compound & case & method & remark & initial-state Bader charge of O (no core hole) [e] \\
\hline
hydroxylated hexagonal La2O3(0001), with 10.0 OH per nm² & surface O atom (bonded to 5 La; 3.3 Å below the adsorbate-free surface's top heavy atom) beside reacted F2 (split into 2 × F (on La)), coverage 0.83 per nm² & r2SCAN on r2SCAN+rVV10 geometries & one of several forms of this termination; the surface is metastable, as it has a lower form; other products may be lower & -1.41 \\